Simulation summary

Within r²SCAN, AlCd2CuSe4 [I-4] is found to have a hole effective mass (harmonic mean over directions) of 0.356 m_0, a VRH shear modulus G of 21.60 GPa, a polycrystalline Young's modulus (Hill) of 57.90 GPa, an elastic constant C11 of 79.49 GPa, an elastic constant C12 of 52.49 GPa and an elastic constant C13 of 51.56 GPa.
Within WC, In2MgSeSTe2 [P1] (remark: doubtful) is found to have a hole effective mass (harmonic mean over directions) of 0.277 m_0.